DFT results

HSE06 predicts that Li$_{5}$CuO$_{2}$S [P4/mmm] has a theoretical energy gap of 3.67 eV.
HSE06 gives double perovskite Sr2FeIrO6 [C2/m] a theoretical E$_{g}$^dir of 0.98 eV and a crystal density of 7.14 g/cc.